| Crystal | Space group | Theory | Remark | Result |
|---|---|---|---|---|
| cesium sulfide (Cs2S) | P63/mmc | r²SCAN+rVV10 | - | electron eff. mass (ab plane) 0.74 m_0; electron m* (∥ c) 0.26 m_0 |
| lanthanum hafnium antimonide LaHfSb | I4/mmm | r²SCAN+rVV10 | - | free-carrier plasma frequency 2.62 eV; rms electron group velocity at E_F 3.16 ×10⁵ m/s; product of electrical resistivity ρ and carrier mean free path λ 25.1 ×10⁻¹⁶ Ω m²; lowest free-carrier plasma energy 1.32 eV; ω_p,max 3.07 eV; ρλ along the most favorable axis 18.7 ×10⁻¹⁶ Ω m² |
| C14H10ClN3S2 | P21 | r²SCAN+rVV10 | - | m*_DOS (electrons) 7.4 m_0; effective density of states in the conduction band at 300 K 5.1e+20 cm⁻³; gap to the next-higher conduction band 0.00 eV; hole effective mass m_h* 10 m_0; valence band DOS mass 11 m_0; 300 K effective density of valence-band states N_V 9.8e+20 cm⁻³ |
| indium niobium sulfide InNb3S6 | P63/mcm | r²SCAN | - | bulk modulus 45 GPa |
| KHIBr | Pm | r²SCAN shifted to the HSE06 gap+SOC | - | n(589 nm) at 31° from the a axis 1.62; refractive index n along [010] at λ = 589 nm 1.63; refractive index n for 589 nm light polarised at 41° to the c axis 1.96 |
| Sc3Rh4Si4 | Immm | r²SCAN | - | V_zz(Rh) -7.44 ×10²¹ V/m²; electric field gradient asymmetry η at the rhodium nucleus 0.56 |
| TaBO4 | I41/amd | r²SCAN | - | average atomic basin volume of tantalum from Bader analysis 8.3 Å^3; average atomic basin volume of boron from Bader analysis 1.1 Å^3; average atomic basin volume of oxygen from Bader analysis 10.9 Å^3 |
| FeAgZn4 | P4/mmm | r²SCAN | - | interband contribution to ε_2 at 0.5 eV 36; interband contribution to ε_2 at 0.75 eV 22; interband contribution to ε_2 at 1 eV 19; interband contribution to ε_2 at 1.25 eV 24; interband contribution to ε_2 at 1.5 eV 25; interband contribution to ε_2 at 2 eV 19 |
| intermetallic MgRuIr6 | P4/mmm | r²SCAN | - | free-carrier plasma energy without interband screening 5.74 eV; minimum unscreened plasma energy over polarizations 4.47 eV; −ε_1/ε_2 at 633 nm 0.45; fraction of incident sunlight absorbed by an opaque specimen 25 %; visible light transmittance of a 10 nm film 8 %; width of the energy range where the principal components of Re ε differ in sign 0.00 eV |
| intermetallic HfNb | P21/m | r²SCAN | - | PDOS(E_F) of hafnium 5d orbitals per eV per atom of Hf 1.05; PDOS(E_F) of niobium 4d orbitals per eV per atom of Nb 1.17 |
| magnesium zirconium antimonide MgZrSb2 | Imm2 | r²SCAN+rVV10 | - | E_form -0.59 eV atom⁻¹ |
| actinium chromium selenide AcCr4Se8 | R-3m | r²SCAN+rVV10 | - | nearest-neighbour Cr–Se distance 2.49 angstrom; nearest-neighbour Ac–Se distance 3.04 angstrom |
| lithium cobalt aluminum oxide Li4CoAlO6 | C2 | r²SCAN+U | - | energy above hull (E_hull) 35 meV/atom; ρ 3.60 g cm⁻³ |
| RbZn(HSeO3)2Br | P2/c | HSE06 | - | calculated lowest direct bandgap 5.67 eV; calculated band gap including spin-orbit coupling 5.53 eV |
| coronene (C24H12) | - | r²SCAN+rVV10 | - | hole effective mass along the b axis 1.5 m_0; effective mass of holes in the a direction 28 m_0 |
| K2CdGeSe4 | I-42m | r²SCAN+rVV10 | - | energy above hull (E_hull) 0.0 meV/atom; E_coh per atom 3.22 eV atom⁻¹; ρ 4.47 g cm⁻³ |
| intermetallic Y2PdCu | P4/mmm | r²SCAN | - | average atomic basin volume of yttrium from Bader analysis 16.1 Å^3; average atomic basin volume of palladium from Bader analysis 27.6 Å^3; average atomic basin volume of copper from Bader analysis 24.6 Å^3 |
| hafnium zirconium oxide Hf3ZrO8 | P1 | r²SCAN shifted to the HSE06 gap | - | long-wavelength limit of the optical refractive index n_∞ 2.11; ε_∞ 4.43; n at 589 nm 2.14; birefringence in the long-wavelength limit 0.052; Δn(589 nm) 0.056; Abbe number 47 |
| intermetallic Nb8Pt | I4/mmm | r²SCAN | - | PDOS(E_F) of niobium 4d orbitals per eV per atom of Nb 0.73; PDOS(E_F) of platinum 5d orbitals per eV per atom of Pt 0.21 |
| Fe4GaAl3 | Pmmm | r²SCAN | - | 11 component of the elastic stiffness tensor in Voigt notation 231 GPa; 12 component of the elastic stiffness tensor in Voigt notation 82.4 GPa; 13 component of the elastic stiffness tensor in Voigt notation 81.9 GPa; 22 component of the elastic stiffness tensor in Voigt notation 207 GPa; 23 component of the elastic stiffness tensor in Voigt notation 149 GPa; 33 component of the elastic stiffness tensor in Voigt notation 209 GPa |
| BaSrAsBr | R3m | r²SCAN+rVV10 | - | average atomic basin volume of barium from Bader analysis 29.8 Å^3; average atomic basin volume of strontium from Bader analysis 21.3 Å^3; average atomic basin volume of arsenic from Bader analysis 46.2 Å^3; average atomic basin volume of bromine from Bader analysis 43.7 Å^3 |
| intermetallic Fe2Zn | I41/amd | r²SCAN | - | magnetic moment 1.74 μB per atom |
| iron indium sulfide Fe3In2S2 | R-3m | r²SCAN | - | Re ε_r at 633 nm wavelength 1.6; absorptive part ε_2 of the complex permittivity for 633 nm light 12 |
| aluminum titanium tantalum oxide AlTiTaO6 | P-31c | r²SCAN shifted to the HSE06 gap | - | long-wavelength limit of the optical refractive index n_∞ 2.22; ε_∞ 4.94; n at 589 nm 2.30; birefringence in the long-wavelength limit 0.001; Δn(589 nm) 0.013; Abbe number 23 |
| FeRhPd2 | P4mm | r²SCAN | - | PDOS(E_F) of iron 3d orbitals per eV per atom of Fe 0.43; PDOS(E_F) of rhodium 4d orbitals per eV per atom of Rh 0.72; PDOS(E_F) of palladium 4d orbitals per eV per atom of Pd 0.43 |
| intermetallic ScIrGa2 | P21/m | r²SCAN | - | free-carrier plasma frequency 4.75 eV; rms electron group velocity at E_F 5.15 ×10⁵ m/s; product of electrical resistivity ρ and carrier mean free path λ 11.9 ×10⁻¹⁶ Ω m²; lowest free-carrier plasma energy 4.42 eV; ω_p,max 5.36 eV; ρλ along the most favorable axis 9.73 ×10⁻¹⁶ Ω m² |
| AuAsTe | Cm | r²SCAN+rVV10 | metallic, and in good metals electrons carry most of the heat | ratio of bulk modulus to shear modulus 3.04; longitudinal sound velocity 2.54 km/s; sound velocity v_T (shear mode) 1.21 km/s; mean sound speed 1.37 km/s; θ_Debye 140 K; minimum phonon thermal conductivity 0.33 W/m·K |
| Rb2LiPSe4 | Fddd | r²SCAN+rVV10 shifted to the HSE06 gap | - | refractive index along the a axis at 589 nm 2.14; refractive index n along [010] at λ = 589 nm 2.16; index of refraction along c at a wavelength of 589 nm 2.15 |
| intermetallic Ag4Zn8In | Pmm2 | r²SCAN | - | abs. cross section per particle volume (small sphere in water, 400–700 nm) 12 μm²/μm³; abs. cross section per particle volume (small sphere in water, 700–1350 nm) 2.5 μm²/μm³ |
| Ba2PuO5(OH) | P1 | r²SCAN | - | site-projected magnetic moment of Pu 1.07 μ_B |
| rubidium tin sulfide Rb4SnS4 | P-43n | r²SCAN+rVV10 | - | CBM effective mass 0.47 m_0 |
| Sc2SbO | Pmmn | r²SCAN | - | electron occupation of the 2p subshell per oxygen atom 4.9; occupied O 2p band center relative to the Fermi level -6.69 eV |